{"formula": "tetragonal SnS", "sg": "I4/mmm, No. 139", "xc": "mBEEF", "formation energy [eV/atom]": -0.36, "experiment": "SnS (Pnma): formation enthalpy = -100 kJ/mol, or -0.518 eV/atom (298 K)"}
{"formula": "Pr2CoCrO6", "sg": "R-3", "xc": "r2SCAN meta-GGA", "remark": "doubtful: the cell isn't fully relaxed", "net magnetic moment [μB/atom]": 1.01}
{"formula": "orthorhombic In2Au4BiSb", "sg": "Amm2, No. 38", "xc": "r2SCAN meta-GGA", "lattice constant a [Å]": 16.79, "lattice constant b [Å]": 3.966, "lattice constant c [Å]": 10.78, "density [g/cm³]": 12.48, "mean distance to the nearest neighbour [Å]": 2.835, "shortest distance from In to its first shell of neighbours [Å]": 2.843}
{"formula": "hexagonal BCl3", "sg": "P63/m, No. 176", "case": "pressure: 8 GPa", "xc": "DFT-LDA", "bulk modulus [GPa]": 60}
{"formula": "triclinic C11H6ClO3P", "sg": "P-1, No. 2", "case": "pressure: 4.5 GPa", "xc": "PET-MAD-S 1.6+D3(BJ) (machine-learned potential)", "remark": "without LO-TO splitting", "highest zone-center phonon frequency [cm-1]": 3294}
{"formula": "trigonal NaAlS2", "sg": "P-3m1, No. 164", "xc": "DFT-LDA", "elastic Debye temperature [K]": 504.1}
{"formula": "RbGeCl3", "sg": "Pmn21", "xc": "WC", "remark": "doubtful: it includes the strain energy of another functional's geometry", "energy relative to the R-3 structure [meV/atom]": 7.35}
{"formula": "h-TiAl2", "xc": "optB86b-vdW", "remark": "doubtful: it includes the strain energy of another functional's geometry", "formation energy [eV/atom]": -0.44}